Compound  Symmetry  Method  net magnetic moment μ [μB/atom]
BFe2SiY  I4mm, #107  r2SCAN  0.8